Calculated properties

rhombohedral ScInO3 [R3c, No. 161] | SevenNet-0 (machine-learned potential) | bulk modulus B_0 158 GPa
YF3 [Pm-3m] | BLYP | bulk modulus B_0 78 GPa
SnSeS [P-3m1] | PBE+D3(BJ) | bulk modulus B_0 35 GPa
In2GaP2As [P3m1] | BLYP | bulk modulus B_0 47 GPa
trigonal PbSi5Ge6 [P3m1, No. 156] | PET-OMat-S (machine-learned potential) | bulk modulus B_0 62 GPa
TaNbO4 [P21/c] | SevenNet-l3i5 (machine-learned potential) | bulk modulus B_0 230 GPa
tetragonal PtMn [P4/mmm, No. 123] | PBEsol (remark: not the ground state) | bulk modulus B_0 176 GPa
tetragonal Zr2GeSiS2 [P-4m2, No. 115] | BLYP | bulk modulus B_0 106 GPa
MgZn4O5 [Cm] | rigid-ion Morse (force field) | bulk modulus B_0 145 GPa
cubic W2Ni [Fm-3m, No. 225] | EAM (force field) (remark: doubtful: the cell is unstable against strain in DFT) | bulk modulus B_0 194 GPa
trigonal PtSnRb4Br12 [P-3m1, No. 164] | SevenNet-0 (machine-learned potential) | bulk modulus B_0 10 GPa
Al3PAs2 [P3m1] | revPBE+D3(BJ) | bulk modulus B_0 82 GPa
rhombohedral Zn2Cd5SSe6 [R3m, No. 160] | Stillinger-Weber (force field) | bulk modulus B_0 58 GPa
GdGaGe [P-6m2] | MACE-MPA-0 (machine-learned potential) | bulk modulus B_0 76 GPa
monoclinic Ga2FeMnF10 [C2/m, No. 12] | MACE-MPA-0 (machine-learned potential) | bulk modulus B_0 85 GPa
B4 MgO, in the ZnO lattice | PET-MAD-S 1.6 (machine-learned potential) | bulk modulus B_0 124 GPa; vs lab value: unstrained MgO (Fm-3m): bulk modulus = 162.8 GPa (298 K, isothermal)
trigonal Ga3InTe2Se2 [P3m1, No. 156] | PBE+D3(BJ) | bulk modulus B_0 28 GPa
orthorhombic Sn2N2S [Immm, No. 71] | revPBE | bulk modulus B_0 85 GPa
tetragonal Al2LuLaO6 [P4/mmm, No. 123] | SevenNet-l3i5+D3(BJ) (machine-learned potential) | bulk modulus B_0 206 GPa
tetragonal YGa6InN8 [P-42m, No. 111] | PET-MAD-S 1.6 (machine-learned potential) | bulk modulus B_0 167 GPa
orthorhombic ordered Mg0.2Cd0.8Te [Imm2, No. 44] | MACE-MPA-0 (machine-learned potential) | bulk modulus B_0 33 GPa
CsCl-type MgAg, in the AgCd lattice | PBEsol | bulk modulus B_0 65 GPa; vs lab value: unstrained MgAg (Pm-3m): bulk modulus = 66 GPa
monoclinic Hg6Cd2S7Se [Cm, No. 8] | PET-OMAD-S (machine-learned potential) | bulk modulus B_0 57 GPa
Sc4YAlN6 [C2] | PET-OMAD-S (machine-learned potential) | bulk modulus B_0 198 GPa
NiBr2 [R-3m] | rev-vdW-DF2 | bulk modulus B_0 27 GPa; vs lab value: bulk modulus = 26.8 GPa
trigonal Ta3Si3CGe5 [P3m1, No. 156] | PET-OMat-S (machine-learned potential) | bulk modulus B_0 86 GPa
rhombohedral ordered Sn0.5Ge0.25Si0.25 [R3m, No. 160] | PET-OMAD-S (machine-learned potential) | bulk modulus B_0 50 GPa
orthorhombic Ni2RuCoZr2Si4 [C222, No. 21] | PET-OMat-S (machine-learned potential) | bulk modulus B_0 172 GPa
tetragonal ordered In0.25Sc0.75N [P4/mmm, No. 123] | PBE | bulk modulus B_0 187 GPa
rhombohedral ordered InP0.75As0.25 [R-3m, No. 166] | MACE-MPA-0 (machine-learned potential) | bulk modulus B_0 75 GPa
ThMg2 [Fd-3m] | PBEsol | bulk modulus B_0 53 GPa
rhombohedral ZnCd2MgSe4 [R3m, No. 160] | PBEsol | bulk modulus B_0 53 GPa